Computed values

## Hf<sub>3</sub>O<sub>8</sub>Zr (P-4m2), (100) in-plane biaxial strain of -0.75%
PBEsol results
remark: doubtful
harmonic mean of the directional hole effective masses: 1.892 m0

## Al4PAs3 (Pmm2)
SCAN results
harmonic mean of the directional hole effective masses: 0.315 m0

## Ge<sub>4</sub>N<sub>8</sub>SiZr (C2/m)
PBE results
harmonic mean of the directional hole effective masses: 0.391 m0

## paraelectric LiNbO3 (R-3c), at 6 GPa
PBEsol results
remark: doubtful
harmonic mean of the directional hole effective masses: 0.839 m0

## CdZnS2 (P63mc), +2% biaxial strain in the (10-10) plane
WC results
harmonic mean of the directional hole effective masses: 0.364 m0
strain energy: 5.556 meV per atom
mean in-plane stress σ<sub>∥</sub> (positive = tensile): 2.135 GPa

## AlGa<sub>2</sub>N<sub>4</sub>Sc (P-42m), (001) in-plane biaxial strain of +1%
GLLB-SC results
harmonic mean of the directional hole effective masses: 1.690 m0

## LaScTe<sub>3</sub> (P3m1), lattice parameters set to LaAlTe<sub>3</sub> values
LDA+SOC results
harmonic mean of the directional hole effective masses: 0.618 m0

## BGaP<sub>2</sub> (R3m)
WC results
harmonic mean of the directional hole effective masses: 0.258 m0

## LaNbO<sub>6</sub>Sr<sub>2</sub> (Pmm2)
PBEsol results
remark: doubtful
harmonic mean of the directional hole effective masses: 2.745 m0

## LuO<sub>3</sub>Y (P3m1)
MS2 results
harmonic mean of the directional hole effective masses: 0.843 m0

## CdMgO<sub>6</sub>Zn<sub>4</sub> (Cm), ε = -2.4% along [010], all other strain components zero
PBE+D3(BJ) results
harmonic mean of the directional hole effective masses: 0.477 m0

## CsGe<sub>3</sub>P<sub>3</sub> (Pmc2<sub>1</sub>)
PBE results
harmonic mean of the directional hole effective masses: 0.934 m0

## Ca<sub>2</sub>IP (R-3m)
PBE+D3(BJ) results
harmonic mean of the directional hole effective masses: 0.648 m0

## Ca<sub>2</sub>HfO<sub>6</sub>Zr (P4/mmm)
LDA results
remark: doubtful
harmonic mean of the directional hole effective masses: 1.260 m0

## CdZn3S4 (P3m1), +2% biaxial strain in the (0001) plane, other dimensions held
TPSS results
harmonic mean of the directional hole effective masses: 0.502 m0

## Ga<sub>3</sub>N<sub>7</sub>Sc<sub>4</sub> (Cm), lattice parameters set to Sc<sub>4</sub>In<sub>3</sub>N<sub>7</sub> values
PBEsol results
harmonic mean of the directional hole effective masses: 0.465 m0

## CdMg<sub>4</sub>O<sub>6</sub>Zn (Pm), (001) in-plane biaxial strain of +1%
mBJ results
remark: doubtful
harmonic mean of the directional hole effective masses: 1.868 m0

## Ba2SnPbO6 (I4/m)
PBEsol results
harmonic mean of the directional hole effective masses: 1.401 m0

## orthorhombic SiSe2 (Ibam), +1% biaxial strain in the (100) plane
r2SCAN+D3(BJ) results
harmonic mean of the directional hole effective masses: 1.303 m0
strain energy: 0.969 meV per atom
mean in-plane stress σ<sub>∥</sub> (positive = tensile): 0.581 GPa

## AgTaO3 (Pm-3m)
GLLB-SC results
harmonic mean of the directional hole effective masses: 1.493 m0

## Br<sub>2</sub>Ca<sub>4</sub>NSb (I-4m2)
PBEsol results
remark: doubtful
harmonic mean of the directional hole effective masses: 0.887 m0

## GaLuO<sub>3</sub> (P6<sub>3</sub>/mmc)
PBEsol results
harmonic mean of the directional hole effective masses: 1.123 m0

## SiO2 (Ima2), +2.25% biaxial strain in the (100) plane
PBEsol results
remark: doubtful
harmonic mean of the directional hole effective masses: 3.673 m0

## MoO<sub>12</sub>W<sub>3</sub> (Pmm2)
PBEsol results
remark: doubtful
harmonic mean of the directional hole effective masses: 1.659 m0

## SbI3, sheet
r2SCAN results
harmonic mean of the directional hole effective masses: 1.542 m0

## cubic BaO<sub>3</sub>Ti, uniaxially strained by +1% along [110]
GLLB-SC results
remark: doubtful
harmonic mean of the directional hole effective masses: 1.615 m0

## Bi<sub>2</sub>SbScTe<sub>6</sub> (R3m), (0001) in-plane biaxial strain of +2.4%
LDA results
harmonic mean of the directional hole effective masses: 0.123 m0

## Br<sub>5</sub>ClRb<sub>6</sub> (C2/m), (100) in-plane biaxial strain of +1%
r2SCAN results
remark: doubtful
harmonic mean of the directional hole effective masses: 1.242 m0

## wurtzite BP (P6<sub>3</sub>mc), (0001) in-plane biaxial strain of -1%
RPBE results
harmonic mean of the directional hole effective masses: 0.363 m0

## MoSSe<sub>7</sub>W<sub>3</sub> (P3m1), (0001) in-plane biaxial strain of -1%
rev-vdW-DF2 results
harmonic mean of the directional hole effective masses: 1.142 m0
strain energy: 3.082 meV per atom
mean in-plane stress σ<sub>∥</sub> (positive = tensile): -2.381 GPa

## gamma-CuI (F-43m)
AM05 results
harmonic mean of the directional hole effective masses: 0.400 m0
experimental value: hole mass 1.4 m_e (from emission band temperature shift, exciton-electron collision emission)

## As<sub>2</sub>B<sub>4</sub>PSb (Pmm2)
PBE+D4 results
harmonic mean of the directional hole effective masses: 0.263 m0